Calculated properties

Within PBEsol on r2SCAN+rVV10 geometries, an isolated slab with 6 metal-atom layers built from bulk ferroelectric Pca21 Hf₀.₅Zr₀.₅O₂ in the (010) orientation (polar axis c, Hf and Zr in alternate planes, 2×1 cell, bare, doped with 1 La for Hf and 1 interstitial H per 53 Å² cell, dopants in the second cation layer) (remark: the same calculation in r2SCAN+rVV10 missed its lab check; the doped film is only metastable with the dopants in the middle; includes a lasting rearrangement of the host with the dopants in the middle) is found to have a relative energy of La at this site vs. the film center (negative if more stable here) of -0.479 eV per La.

The Cu-O complex (substitutional Cu and off-center substitutional O on two Ir sites) in iridium in #225 (108-site cell, d_pair = 2.89 Å, site-to-site distance 2.72 Å, 1 host neighbor in common, CN(O–Ir) = 3) was studied in PBEsol on rescaled r2SCAN geometries (remark: the same calculation in r2SCAN missed its lab check on indium's pairs in Cu and Ag; may include binding to the vacancy beside O), where its pair binding energy (positive when binding is favorable) equals 0.121 eV.

Within HISS + one-dimensional multiphonon theory with HSE06 coupling, a vacancy–Ti defect pair (V_N–Ti_Si) in beta-silicon nitride (3-fold Si-coordinated N site, mean distance 1.74 Å, total magnetic moment 1 μB for q = -2 and 2 μB for q = -3) (remark: the spin is unsure; the repulsion is overstated; such values missed their lab check badly, and real capture can be far faster) is found to have a direct non-radiative multiphonon capture cross-section for electrons at 300 K, defect initially in charge state -2 of 1.3e-20 cm².

An In atom (bonded to 4 O; 2.02 Å from the defect) at an O vacancy (charge 0; the missing O was bonded to 3 In; nearest metals In at 1.9 Å, In at 2.0 Å, In at 2.3 Å, In at 2.5 Å and In at 3.4 Å) in a-In₂O₃ was studied in LAK on r2SCAN geometries (remark: such values missed their lab check, which had only other elements; a learned potential made the glass; it may ionize in a larger cell; includes a lasting rearrangement of the glass), where its ¹¹⁵In nuclear quadrupole coupling constant (C_Q) equals -178 MHz.

Within DD-PBE0 on HSE06 geometries, interstitial O next to interstitial O in cubic Y2O3 in Ia-3 (charge +1, spin 1/2, about C1 symmetry, nucleus: O with 1 O at 1.46 Å and 3 Y at 2.23 to 2.43 Å, part of the defect, 2.72 Å from the atom with the most spin) is found to have a ¹⁷O A_iso of 2.41 MHz, an axial component of the ¹⁷O hyperfine tensor, (A∥ − A_iso)/2 of -0.75 MHz, an e²qQ/h for ¹⁷O of -18.1 MHz and a Voronoi spin population of the atom of 0.003 electrons.

the aqueous-phase hydrolysis of the Si-Ge linkage by water in the SiH₂(GeH₃)-GeH₃ cluster representing SiGe (+4 explicit H2O, pure H2O, direct, no adduct) was studied in ωB97M-V/SMD//B3LYP-D4 (remark: this method missed its lab check; ωB97M-V's barriers for Ge and SiGe are far above those from measured etch rates), where its Δ‡G at 25 °C (greatest increase from the reactants or any preceding local minimum) equals 119.2 kJ mol⁻¹ and its log10 k (Eyring, per bond, k in s⁻¹, 25 °C, pure water) equals -8.1.

Within DFT (r2SCAN), Ge (Fd-3m) with S on 3.12% of the Ge sites (1.4×10²¹ cm⁻³) (periodic array of neutral dopants, at the undoped r2SCAN lattice, no spin-orbit coupling, conduction band edge taken at L) (remark: not checked against measurements; its carriers are neither clearly free nor bound) is found to have a change in VBM energy due to doping, with the host atom cores as reference of -0.216 eV, a Bloch spectral weight of the VB edge of 90 % and a S-projected weight of the valence-band edge of 3.2 %.

interstitial O near the interface of Al2O3 on Al0.25Ga0.75N(0001) (0.9 Å into the amorphous Al2O3 from interface 1, the Ga face, (0001), of Al0.25Ga0.75N against Al2O3, bonded to 3 Al at charge +1, bonded to 3 Al at charge -2) was studied in hybrid DFT (HSE06) (remark: one site in one model; the defect moves or rebonds away from this site; this method missed its lab check), where its defect transition level (0/-2) above EV of Al₀.₂₅Ga₀.₇₅N equals 1.76 eV, its thermodynamic transition level (0/-2), energy below the conduction band edge of Al₀.₂₅Ga₀.₇₅N equals 1.96 eV, its trap energy ET − EV for the 0/-2 transition, with respect to the a-Al₂O₃ valence band equals 2.06 eV and its CTL (0/-2) depth below the a-Al₂O₃ CBM equals 3.38 eV.

The reaction O-H* + TaCl5 → O-TaCl4* + HCl (first ligand exchange) on amorphous HfO2 with 6.7 OH per nm² (1.19 nm² cell) was studied in HSE06-D3(BJ)//r2SCAN+rVV10 (remark: not checked against measurements; one patch of a glass that a learned potential made), where its reaction energy from separated reactants to separated products equals -2.32 eV, its reaction energy from separated reactants to separated products, best site found equals -2.42 eV, its product-complex energy relative to the separated reactants (products adsorbed, not yet desorbed) equals -2.92 eV and its ΔE_des of the gaseous product equals 0.59 eV.

the gas-phase reaction Co(MeCp)(chd) → Co(MeCp) + chd (chd: 1,3-cyclohexadiene) was studied in a collision-limit estimate on CCSD(T)//PBE0-D3(BJ) (remark: not checked against measurements; a large T1 diagnostic; the program warned about an electronic state), where its upper limit of log10 k∞ (k∞ in s⁻¹) at 200 °C equals -15.2, its upper limit of log10 k∞ (k∞ in s⁻¹) at 300 °C equals -8.9 and its upper limit of log10 k∞ (k∞ in s⁻¹) at 400 °C equals -4.5.

Within optB88-vdW//rev-vdW-DF2, cleavage of hydrogen from surface-bound C₂H₂, with CHC and H both staying adsorbed, on Ni₂Al₃(101̄1) terminated by aluminum (remark: not checked against measurements) is found to have a surface reaction energy ΔE, each adsorbate in its own cell of 0.65 eV.

the surface step AlI₃* + NiCl₂* → AlClI₃* + NiCl* on the aluminum-terminated (100) face of NiAl was studied in harmonic transition-state theory on RPBE//rev-vdW-DF2 (remark: close to its periodic image, so may depend on the cell's size; further bonds break past the saddle), where its log10 of the forward rate constant in s⁻¹ at 200 °C, per site at unit coverages equals 4.5, its log10 of the forward rate constant in s⁻¹ at 300 °C, per site at unit coverages equals 5.8 and its log10 of the forward rate constant in s⁻¹ at 400 °C, per site at unit coverages equals 6.8.

Within LAK ΔSCF on r2SCAN geometries, an In atom (with a share of the trapped electrons; neighbours O at 2.12, 2.18, 2.18, 2.30 and 2.45 Å; nearest metal Ga at 3.12 Å; 2.07 Å from the defect) at an O vacancy (charge 0; the missing O was bonded to 2 In and 1 Ga; nearest metals In at 1.9 Å, In at 2.1 Å, Ga at 2.1 Å, In at 3.4 Å and In at 3.5 Å) in a-In-Ga-O (cation ratio In:Ga = 3:1) (remark: not checked against measurements; a learned potential made the glass; it may ionize in a larger cell) is found to have an In 3d binding energy relative to the average for indium in the defect-free film of -0.29 eV.

Within RPBE//r2SCAN+rVV10, the etch step H2O2(g) → H2O (near the surface, with no covalent bond to it) + O (on a further Si and a further Si), with the surface's Si-Si parted (the first reaction of H2O2 near the Si-Ge back bond of (*Ge)2(*GeH)SiH) on Si0.5Ge0.5(100)-(2×1), with one H on each dimer atom (near the site: one Ge that starts bonded to Si at 2.39, Si at 2.40, Si at 2.44 and Ge at 2.45 Å, 1.22 nm² cell) (remark: not checked against measurements; one random arrangement of the alloy) is found to have a ΔE_ads prior to reaction (< 0 when bound) of 0.13 eV and an energy change on forming the product from the separated reactants of -3.99 eV.

Within RPBE//rev-vdW-DF2, dissociation of adsorbed Si₂H₆ into 2 adsorbed SiH₃ on the Si-terminated TaSi₂(101̄2) surface precovered with 9.2 Cl per nm² (periodic surface cell of 1.53 square nanometres) (remark: the surface itself rearranges; the layer rearranges into a higher form than its reference, and a lower one may exist; the layer has a lower arrangement that the search missed; counts from the reactant's rearranged layer; the top may be too high, as its layer is in a higher form than the reactant's; may include a further rebuilding of the surface; the layer is metastable; only an estimate, as no saddle converged) is found to have an Ea of the reverse step, with the products adsorbed apart as the reference of 0.62 eV.

Within HSE06//r2SCAN+rVV10, the removal of one surface atom as SrF2(g) on tetragonal SrTiO₃(001), SrO-ended, hydroxylated and restructured, bearing OH bridged between two Sr as well as lattice OH, with 3.3 OH nm⁻² replaced by F (in-plane supercell area: 1.21 nm2) (remark: not checked against measurements; an upper bound) is found to have a minimum removal energy over the sites sampled, any ligands coming from the surface of 3.99 eV.

the reaction H2O* + O* → 2 OH* on Ru/Si-terminated CsCl-type RuSi(110) precovered with 14.4 Si per nm² (0.97 nm² cell) was studied in r2SCAN+rVV10//rev-vdW-DF2 (remark: not checked against measurements; the surface itself rearranges; an adsorbed state may be short-lived), where its surface reaction energy ΔE, each adsorbate in its own cell equals -0.21 eV.

perovskite-type SrHfO₃ in which indium replaces 1 of the hafnium atoms and fluorine replaces 1 of the oxygen atoms in 8 formula units (most stable configuration found, fully relaxed, P1 symmetry, pseudocubic a ≤ b ≤ c) was studied in DFT-PBEsol (remark: not checked against measurements), where its lattice constant a equals 4.077 Å, its length of lattice vector b equals 4.077 Å, its lattice parameter c equals 4.087 Å, its volume per f.u. equals 67.93 Å3, its mean metal–anion–metal bridging angle between octahedra equals 155.5 ° and its maximum deviation from 90° of the angles between lattice vectors equals 0.5 °.

Within RPBE//rev-vdW-DF2, SiH₂I₂* → SiHI₂* + H* on I-precovered, Si-terminated tetragonal MoSi₂(112) (5.6 I/nm²) (periodic surface cell of 1.24 square nanometres) (remark: the barrier may be far too high, as the path may not begin at the reactant's lowest pose; the surface itself rearranges; the layer rearranges into a higher form than its reference, and a lower one may exist; the search may have missed a lower arrangement of the layer; the clean surface was searched harder than the layer) is found to have a TS energy shift, covered minus clean surface, gas-referenced of 2.30 eV.

Within hybrid DFT (HSE06), Pt on Si's site near the interface of pseudomorphic Si0.75Ge0.25 on Si(001) (depth 1.9 Å in Si (interface 1), site coordinated by 4 Si) (remark: one site in one model; this method missed its lab check) is found to have a 195Pt isotropic hyperfine interaction at the main spin-bearing atom, charge state +1 of -254.4 MHz.

Pt in Fm-3m (in shear on (110) along [1-10], other stresses relaxed) was studied in DFT (r2SCAN) (remark: a lower, probably false magnetic state was set aside; past the first instability in r2SCAN), where its Pt–Pt distance for the most elongated Pt–Pt neighbor pair under 21% shear strain equals 2.994 Å, its Pt–Pt distance for the most elongated Pt–Pt neighbor pair under 22.8% shear strain equals 3.015 Å and its Pt–Pt distance for the most elongated Pt–Pt neighbor pair under 24.5% shear strain equals 3.035 Å.

Within r2SCAN ΔSCF, a Ga atom (with a share of the trapped electrons; neighbours O at 1.86, 1.87 and 1.89 Å; nearest metal Ga at 2.58 Å; 2.88 Å from the defect) at interstitial H (charge -1; as a hydroxyl; nearest metals Zn at 2.6 Å, Ga at 2.6 Å, Zn at 2.7 Å, Zn at 2.8 Å and Ga at 2.9 Å) in a-Ga-Zn-O (cation ratio Ga:Zn = 1:1) (remark: not checked against measurements; a learned potential made the glass; metals trap two of the electrons; without the cell's charged background, about 0.2 eV higher per unit of positive charge) is found to have a Ga 2p binding energy relative to the average for gallium in the defect-free film of -0.46 eV.

an additional C atom in a-WN (mean over sampled cells, zero-point vibrations neglected) was studied in DFT (r2SCAN) (remark: not checked against measurements; a lower path may have been missed; a cell of the glass isn't fully settled; the settled glass's own saddles weren't calculated, which makes the barrier unsure; an unconverged hop may be higher; for H in metallic glasses such barriers are mostly above the measured ones; a learned potential made the glass), where its activation energy of permeability per atom relative to diamond equals 3.52 eV.

A Hf atom (bonded to 5 O at 1.89 to 2.25 Å; 3.3 Å into the amorphous HfO2 from the SiO2/HfO2 interface nearest the channel's lower face) in a stack of HfO₂ on Si(001) with a nitrided SiO₂ interfacial layer was studied in r2SCAN ΔSCF on HSE06 geometries (remark: atoms' shifts narrowly missed their lab check; one small model of the interface; a final state kept from drawing electrons into an empty level; the frozen core made Hf's shifts 21% too large in test molecules), where its EB − ⟨EB⟩ for Hf 4f (average taken inside the amorphous HfO₂) equals 0.23 eV.